LaAl₄ in I4/mmm; r2SCAN; formation energy: -0.38 eV/atom [measured: LaAl4 (β'): formation enthalpy -176 kJ/mol, or -0.365 eV/atom]